[TPSS] AlB3Sb4 (P-43m): average volume per atom = 21.1 A^3/atom